1. trigonal In5Ge3 (P-3m1, #164): DFT-PBEsol net magnetic moment μ 0.00 μB/atom
2. orthorhombic SrMgFe2 (Immm, #71): DFT-r2SCAN mass density 3.61 g/cm^3, E_hull (compound itself excluded from the hull) 214 meV per atom, atomization energy per atom 3.04 eV atom⁻¹, density of states at the Fermi energy 0.68 per eV per atom
3. tetragonal CsMn2TeF3 (I-4m2, #119): DFT-r2SCAN mass density 4.93 g/cm^3, E_hull (compound itself excluded from the hull) 123 meV per atom, atomization energy per atom 3.90 eV atom⁻¹
4. orthorhombic Y6Co3Ni (Pmn21, #31), double counting: fixed, bands: pbesol, kelvin: 600: PBEsol+DMFT at 600 K with a fixed double counting, paramagnetic energy gap from paramagnetic DMFT 0.0 eV, ratio of the DMFT effective mass to the band mass 1.20, electronic specific heat coefficient γ per formula unit from dynamical mean-field theory 30.3 mJ/(mol K²), maximum persistent local moment μ_loc (one Cartesian component, paramagnetic DMFT) 0.20 μB, maximum instantaneous local moment along a single axis (DMFT) 1.45 μB
5. monoclinic Y2RuO7 (C2/m, #12): r²SCAN+rVV10 mass density 4.74 g/cm^3, E_hull (compound itself excluded from the hull) 159 meV per atom, atomization energy per atom 5.79 eV atom⁻¹
6. NiAs-type MnSb: DFT-r2SCAN incompressibility 55 GPa
7. Ba2Y2S5 (P2/m): DFT-r2SCAN V/N 28.0 Å^3/atom
8. Mg3Ni2Fe7O15F (R3m): DFT-r2SCAN G-modulus 64 GPa, Young's modulus E 169 GPa
9. FeNb5O14 (P-1): DFT-r2SCAN G-modulus 53 GPa, Young's modulus E 142 GPa
10. VRhGe (Pnma), double counting: fixed, bands: r2scan, kelvin: 600: r²SCAN+DMFT at 600 K with a fixed double counting, paramagnetic energy gap from paramagnetic DMFT 0.0 eV, maximum persistent local moment μ_loc (one Cartesian component, paramagnetic DMFT) 0.98 μB, maximum instantaneous local moment along a single axis (DMFT) 2.14 μB
11. triclinic FeGa2Sn (P-1, #2): DFT-r2SCAN V/N 19.1 Å^3/atom
12. monoclinic MgSb2S4 (C2/m, #12): DFT-HSE06 calculated Eg (direct) 2.21 eV
13. orthorhombic Sn7GeO16 (Immm, #71): DFT-r2SCAN enthalpy of formation -1.84 eV atom⁻¹
14. triclinic Cu2Sn2O5 (P1, #1): r²SCAN+rVV10 V/N 11.5 Å^3/atom
15. tetragonal CdGeBi2 (I-42d, #122): DFT-HSE06 calculated band-gap energy 0.00 eV
16. tetragonal Na2CdZnBr4 (I-42m, #121), (301) face: DFT-r2SCAN (remark: perhaps lowered by a distortion) surface energy per unit area 0.06 J/m2
17. Ca3Ag4Au3 (P21/m): DFT-r2SCAN calculated band-gap energy 0.00 eV
18. NaLiMn2As2 (P4/nmm): DFT-r2SCAN mass density 4.22 g/cm^3, E_hull (compound itself excluded from the hull) 6 meV per atom, atomization energy per atom 3.17 eV atom⁻¹
19. monoclinic ZrMoO4 (P21/c, #14): DFT-r2SCAN largest local moment 0.44 μB, μ0M 0.00 T, energy by which FM order is favored over the best competing order -11.6 meV per magnetic atom
20. orthorhombic Co6RhPt (Pmma, #51): PBEsol+DMFT at 600 K with a fixed double counting DMFT magnetic-ion character of the band-edge states (lesser of the two edge values, 0 if there is no gap or a broad band defines it) 0.00 %
21. tetragonal GeIr2O6 (P42/mnm, #136): DFT-r2SCAN net magnetic moment μ 0.00 μB/atom
22. NiPdSi (P4/nmm): DFT-r2SCAN energy to precipitate solid elemental nickel 0.87 eV per Ni atom
23. CuNiF8 (Imm2): DFT-r2SCAN enthalpy of formation -1.37 eV atom⁻¹
24. orthorhombic Zn2AlO2(AsO4) (Cmcm, #63): r²SCAN+rVV10 mass density 5.25 g/cm^3, E_hull (compound itself excluded from the hull) 36 meV per atom, atomization energy per atom 4.74 eV atom⁻¹
25. trigonal Cu4FeGa3Rh2O11 (P3m1, #156): r²SCAN+U (remark: the magnetic order is undecided) largest local moment 3.56 μB, μ0M 0.00 T
26. K2La4Al3Nb2WO18 (P-3): DFT-HSE06 enthalpy of formation -3.00 eV atom⁻¹
27. InGaSnO5 (P2/m), (20-3) surface: DFT-r2SCAN (remark: may be polar) surface energy per unit area 1.07 J/m2
28. pyrite FeS2: DFT-r2SCAN enthalpy of formation -0.51 eV atom⁻¹ [measured: formation enthalpy = -178.24 kJ/mol (pyrite)]
29. orthorhombic Ca2Pd2O5 (Pnma, #62): DFT-r2SCAN calculated Eg (direct) 1.39 eV
30. orthorhombic VS (Pmmn, #59): DFT-r2SCAN incompressibility 91 GPa
31. LiVWO6 (P-1): r²SCAN+rVV10 calculated band-gap energy 3.26 eV
32. Co2NiGe (F-43m): DFT-r2SCAN mass density 8.94 g/cm^3, E_hull (compound itself excluded from the hull) 115 meV per atom, atomization energy per atom 4.49 eV atom⁻¹, density of states at the Fermi energy 0.80 per eV per atom